{"compound": "Al₂La₂ZnMg", "space_group": "Immm", "method": "PBEsol", "lowest q = 0 optical phonon frequency ν_opt (minus sign if imaginary) [1/cm]": 73.52}
{"compound": "Ag₁₆RuCo", "space_group": "C2/m", "method": "MACE-MPA-0 (machine-learned potential)", "lowest q = 0 optical phonon frequency ν_opt (minus sign if imaginary) [1/cm]": 63.25}
{"compound": "Hg₂SiTe₄", "space_group": "I4̄2m", "method": "PBEsol", "lowest q = 0 optical phonon frequency ν_opt (minus sign if imaginary) [1/cm]": 35.55}
{"compound": "In₂Ag₄Au₃", "space_group": "C2/m", "method": "SevenNet-l3i5 (machine-learned potential)", "lowest q = 0 optical phonon frequency ν_opt (minus sign if imaginary) [1/cm]": 37.93}
{"compound": "MoNb₁₁", "space_group": "Immm", "method": "PET-MAD-S 1.6 (machine-learned potential)", "lowest q = 0 optical phonon frequency ν_opt (minus sign if imaginary) [1/cm]": 94.27}
{"compound": "GaInNa₂Se₄", "space_group": "I4̄", "method": "r2SCAN", "lowest q = 0 optical phonon frequency ν_opt (minus sign if imaginary) [1/cm]": 53.88}
{"compound": "ZnZr₂C", "space_group": "P6₃/mmc", "method": "PET-MAD-S 1.6 (machine-learned potential)", "lowest q = 0 optical phonon frequency ν_opt (minus sign if imaginary) [1/cm]": 45.07}
{"compound": "In₃Ni₂Co", "space_group": "P3̄m1", "method": "PBEsol", "lowest q = 0 optical phonon frequency ν_opt (minus sign if imaginary) [1/cm]": 89.70}
{"compound": "AgTiGe₂", "space_group": "P4/nmm", "method": "PBEsol", "lowest q = 0 optical phonon frequency ν_opt (minus sign if imaginary) [1/cm]": 60.60}
{"compound": "Ga₄BP₄Sb", "space_group": "R3m", "method": "MACE-MPA-0 (machine-learned potential)", "lowest q = 0 optical phonon frequency ν_opt (minus sign if imaginary) [1/cm]": 39.72}
{"compound": "Ta8Cr", "space_group": "I4/mmm", "method": "PBEsol", "lowest q = 0 optical phonon frequency ν_opt (minus sign if imaginary) [1/cm]": 78.54}
{"compound": "BiScO₂", "space_group": "R3̄m", "method": "MACE-MPA-0 (machine-learned potential)", "lowest q = 0 optical phonon frequency ν_opt (minus sign if imaginary) [1/cm]": 71.74}